First-principles data

a free-standing (001) film of 8 cation layers cut from polar orthorhombic (Pca21) ZrO2, polar axis c, bare, faces named by its polarization as cut | r2SCAN+rVV10 (remark: not checked against measurements; the film left that phase as it relaxed, and what it became depends on the search) | excess stress per face along the cell's 5.06 Å edge (positive if tensile): -0.87 N/m | excess stress per face perpendicular to the cell's 5.06 Å edge (positive if tensile): 7.41 N/m | magnitude of the shear excess stress per face along the cell's 5.06 Å edge: 4.76 N/m
a free-standing (001) film of 6 cation layers cut from tetragonal (P42/nmc) Hf0.5Zr0.5O2, indexed on a 3.6 × 3.6 × 5.2 Å cell, Hf and Zr in alternate planes, with 1 H2O taken up on each face per 26 Å² cell | r2SCAN+rVV10 (remark: not checked against measurements; the film left that phase as it relaxed, and what it became depends on the search) | excess stress per face along the cell's 5.06 Å edge (positive if tensile): -0.40 N/m | excess stress per face perpendicular to the cell's 5.06 Å edge (positive if tensile): 0.61 N/m | magnitude of the shear excess stress per face along the cell's 5.06 Å edge: 1.78 N/m